Simulation summary

Compound, System, Functional, "min. nonbonded d(O···H), O in adsorbate, H in surface [angstrom]", Largest change in O–O bond distance upon adsorption [angstrom]
O2 on β-Si3N4(0001) with 6.0 F and 6.0 NH per nm², "coverage 0.67 per nm², intact", r2SCAN+rVV10, 2.50, 0.000